First-principles data

a collision-limit estimate on PBE0-D3(BJ) run on gas-phase reaction InF3(SMe2) → InF3 + Me2S (remark: not checked against measurements) finished: log10 of an upper bound on the high-pressure rate constant in s⁻¹ (200 °C) = 3.4, log10 of an upper bound on the high-pressure rate constant in s⁻¹ (300 °C) = 5.8, log10 of an upper bound on the high-pressure rate constant in s⁻¹ (400 °C) = 7.5
r2SCAN+rVV10 run on a free-standing (100) film of 6 cation layers cut from monoclinic (P21/c) Hf0.5Zr0.5O2, Hf and Zr in alternate planes, with 1 NH3 taken up on each face per 27 Å² cell (remark: not checked against measurements) finished: surface stress along the cell's 5.21 Å edge (positive if tensile) = 0.84 N/m, surface stress perpendicular to the cell's 5.21 Å edge (positive if tensile) = -1.14 N/m, magnitude of the shear surface stress along the cell's 5.21 Å edge = 0.00 N/m
PBE0-D3(BJ) on r2SCAN+rVV10 geometries run on hydrogenated amorphous silicon-carbon alloy (a-SiC:H) with 42 at.% H (model composition Si₄₀C₄₄H₆₀), one N2 molecule, at one supercell's bottleneck, with a closest N–H contact of 2.06 Å and its centre 1.63 Å from the nearest atom of the empty host (remark: not checked against measurements; the glass is a bond-switching model; the top is approximate, as no saddle converged) finished: barrier to permeation (highest point of the easiest path through the glass, relative to the free gas) = 1.10 eV, barrier to diffusion (highest point of the easiest path through the glass, relative to the lowest site) = 1.09 eV
HSE06-D3(BJ)//r2SCAN+rVV10 run on SiO₂(101) surface in the α-cristobalite phase with a silanol number of 4.9 OH/nm² (single silanols), etch step (*O)3SiH + H2O(g) → (*O)3Si(OH) + H2(g) (H2O replacing H), 1.63 nm² surface cell (remark: not checked against measurements) finished: adsorption energy before reaction (negative if bound) = -0.72 eV, reaction energy (from the separated reactants to the separated products) = -1.01 eV, reaction energy (from the separated reactants to the adsorbed products, before desorption) = -1.10 eV, desorption energy of the gaseous product = 0.08 eV
a mean-field microkinetic model on optB88-vdW//rev-vdW-DF2 (worse than guessing on published processes) run on thermal ALD of Ni2Si on Ni-terminated δ-Ni2Si(100) (axes b < a < c) from Ni(EtCp)2, then Si2H6, doses: 10 Pa for 2 s then 100 Pa for 10 s, with 5 s purges (remark: this model missed its lab check; growth from the precursor alone may be false; the model has no sink for the precursor's carbon, so any that stays limits growth; saturation is unsure, as dense layers rebuild the surface; no growth of Ni2Si, with solid C favoured; that may be false, as this functional puts deposition too far uphill) finished: net Ni growth per cycle (100 °C) = 0.00 atoms/nm², net Si growth per cycle (100 °C) = 0.0063 atoms/nm²
LDA run on HfO₂ in the monoclinic P21/c structure with 3.12% O-site vacancies, uncompensated, fully relaxed Hf₃₂O₆₂ supercell (remark: not checked against measurements) finished: energy relative to the polar Pca21 phase = -41.5 meV per formula unit
r2SCAN run on Mg interstitial in a-GeO₂, for q = 0, averaged over cells with only the lowest-energy site of each counted (remark: this method missed its lab check; a learned potential made the glass) finished: distance from Mg to its nearest atom = 1.88 Å
binary-encounter-Bethe (BEB) theory on Hartree-Fock orbitals with an ωB97M-V threshold run on gaseous SnCl(NMe2), name: chloro(dimethylamido)tin (remark: not checked against measurements) finished: electron-impact ionization rate coefficient (Maxwellian electrons, kT = 2 eV) = 8.6e-16 m³/s, electron-impact ionization rate coefficient (Maxwellian electrons, kT = 3 eV) = 5.3e-15 m³/s, electron-impact ionization rate coefficient (Maxwellian electrons, kT = 5 eV) = 2.8e-14 m³/s, electron-impact ionization rate coefficient (Maxwellian electrons, kT = 10 eV) = 1.2e-13 m³/s
rev-vdW-DF2//r2SCAN+rVV10 run on bare tetragonal W2N(001), of the β-Mo2N type, MoO2Cl2 adsorbed, 1.46 nm² supercell (remark: not checked against measurements; its electronic state is in doubt; the slab has a lower form) finished: molecular adsorption energy (negative if bound) = -6.04 eV
ωB97M(2)//PBE0-D3(BJ) run on gas-phase reaction PMe2(OSiMe3) → PMe2 + OSiMe3 (remark: not checked against measurements) finished: bond dissociation enthalpy at 298 K = 424.6 kJ/mol
PBE0-D3(BJ) run on gaseous Ti(SiMe3)(OMe)3 finished: dipole moment = 1.67 D, HOMO energy = -5.89 eV, computed HOMO-LUMO gap = 5.23 eV, zero-point energy = 619.2 kJ/mol, standard entropy at 298 K = 617 J/(mol K), harmonic wavenumber of the strongest infrared band = 1215 cm-1
r2SCAN run on amorphous In-Ga-Zn oxide (In:Ga:Zn = 2:3:1), Zn atom (neighbours O at 1.96, 1.98, 2.11 and 2.15 Å; nearest metal Ga at 3.11 Å; 2.25 Å from the defect) at an O vacancy (charge +1; the missing O was bonded to 1 In, 1 Ga and 1 Zn; nearest metals In at 1.9 Å, Zn at 2.3 Å, Ga at 2.6 Å, In at 3.0 Å and In at 3.2 Å) (remark: not checked against measurements; a learned potential made the glass; the isotropic part lacks core polarization; this form is never the stable one in HSE06) finished: isotropic ⁶⁷Zn hyperfine coupling = 10.5 MHz, principal ⁶⁷Zn hyperfine value (smallest in size) = 9.1 MHz, principal ⁶⁷Zn hyperfine value (middle in size) = 10.1 MHz, principal ⁶⁷Zn hyperfine value (largest in size) = 12.3 MHz
B2GP-PLYP-D3(BJ)//ωB97X-D3(BJ) run on gas-phase ion-pair formation e⁻ + SiMe3(Me-amd) → SiMe3⁺ + Me-amd⁻ + e⁻, Me-amd: N,N'-dimethylacetamidinato (remark: not checked against measurements) finished: thermochemical threshold energy at 0 K = 8.58 eV
one-shot HSE06 on r2SCAN+rVV10 orbitals and geometries run on a free-standing (100) film of 4 cation layers cut from θ (C2/m) Al2O3, indexed on a 11.8 × 2.9 × 5.6 Å cell, bare (remark: not checked against measurements; the k-mesh can miss a band edge) finished: electron affinity (from the bulk band edge, mean of both faces) = 1.33 eV
r2SCAN+rVV10 run on P4mm BaTiO₃(001) slab between two RuO₂-terminated SrRuO₃(001) electrodes held at the same potential, 17 cation planes thick, ending in BaO, cubic perovskite SrRuO3 strained to fit the film, abrupt single-domain model, with Pb in place of all the outermost cations at its top interface, polarized toward the top interface, planes counted from the interface that the polarization points away from (remark: not checked against measurements) finished: density of states at the Fermi level in cation plane 1 = 0.025 per eV per cation, density of states at the Fermi level in cation plane 2 = 0.025 per eV per cation, density of states at the Fermi level in cation plane 3 = 0.00092 per eV per cation, density of states at the Fermi level in cation plane 4 = 0.0010 per eV per cation, density of states at the Fermi level in cation plane 5 = 1.9e-05 per eV per cation, density of states at the Fermi level in cation plane 6 = 5.4e-05 per eV per cation
r2SCAN + T-matrix and Boltzmann transport run on 4H-SiC (space group P63mc), Pd on Si's site, 4H polytype, hexagonal (h) Si site, charge -1, 3 unpaired electrons, no free-carrier scattering, 1e20 defects/cm³, averaged over directions (remark: this method missed its lab check on dopants that give free carriers; the defect's scattering is probably a little low; leaves out scattering by the defect's spin or reorientation) finished: lattice thermal conductivity at 300 K (free paths limited by boundaries to 20 nm) = 25.0 W/(m K), lattice thermal conductivity at 300 K (free paths limited by boundaries to 100 nm) = 52.8 W/(m K), lattice thermal conductivity at 300 K (free paths limited by boundaries to 1000 nm) = 85.6 W/(m K)
ωB97X-D3(BJ) run on gaseous YH2, name: yttrium dihydride finished: zero-point energy = 0.214 eV
DD-PBE0 on HSE06 geometries run on baddeleyite-type hafnium oxide, V_{O}-Hᵢ associate, net charge -2, electron spin 1/2, host O site with 4 bonds to Hf averaging 2.20 Å, symmetry close to C1 finished: net spin on all the H atoms = 0.01 electrons, net spin on all the Hf atoms = 0.69 electrons, net spin on all the O atoms = 0.29 electrons
r2SCAN+rVV10 run on pristine Cu(111), AlCl3 adsorbed, 0.88 nm² supercell finished: shortest distance from the molecule's Al to the surface's Cu = 2.48 Å, shortest distance from the molecule's Cl to the surface's Cu = 2.54 Å, elongation of the molecule's most stretched Al-Cl bond on adsorption = 6 %, net Bader charge of the adsorbed molecule = -0.02 e
r2SCAN-D4/SMD//B3LYP-D4 run on Ge–H bond scission by OH⁻(aq) in the GeH₂(GeH₃)-H cluster model of germanium, 3 additional explicit water molecules, 1 M etchant, direct pathway without adduct formation (remark: this method missed its lab check; rough, as its top isn't a saddle; ωB97M-V's barriers for Ge and SiGe are far above those from measured etch rates) finished: Gibbs energy barrier at 25 °C (largest rise from the reactants or any minimum reached first) = 126.9 kJ/mol, log10 of the Eyring rate per bond in s⁻¹ (25 °C, 1 mol/L of etchant) = -9.4
r2SCAN+rVV10 run on zinc- and niobium-codoped wurtzite GaN, with 8.33% and 4.17% of cation sites occupied, respectively, zero stress, one Ga₄₂Zn₄Nb₂N₄₈ special quasirandom structure (SQS) (remark: not checked against measurements) finished: longitudinal sound speed along c at open circuit = 7.84 km/s
r2SCAN on r2SCAN+rVV10 geometries run on Si₃₂C₁₆O₄₈H₃₂ model of organosilicate glass (SiCOH) in which one bridge in four is CH₂, one CO molecule, most stable location in one simulation box, center-to-nearest-atom distance in undisturbed glass: 3.26 Å, shortest contact: O···H 3.07 Å (remark: not checked against measurements; the glass is a bond-switching model) finished: solution energy (from the free gas, negative if bound) = -0.10 eV
RPBE on rescaled rev-vdW-DF2 geometries run on Si at a subsurface interstitial site of the Al/Sc-terminated Al₃Sc(111) surface, Si areal density 1.1 nm⁻², energetically preferred site between 2.15 and 4.3 Å deep (remark: the same calculation in rev-vdW-DF2 missed its lab check on pure metals; a host atom moved far off its site; metastable, as a structure with a displaced host atom lies over 1 eV lower) finished: absorption energy (Si taken from solid Si, negative if exothermic) = 1.83 eV, energy relative to Si on the surface = 2.18 eV
PBEsol run on orthorhombic TiSi₂ (titanium disilicide) (space group Fddd, No. 70), C54 structure, axes b < a < c, in compression along [010], other stresses relaxed (remark: not checked against measurements; in r2SCAN an instability sets in before the peak) finished: ideal compressive strength (first peak of the true stress) = 54.4 GPa, engineering compressive strain at the peak stress = 14.6 %